Task: estimate the r2SCAN+rVV10 result for sodium hexahydroxostannate(IV) (R-3).
Answer: exfoliation energy normalised by in-plane area 30.6 meV/Å^2, E_exfoliation 61 meV/atom and exfoliation energy without layer relaxation 39.6 meV/Å^2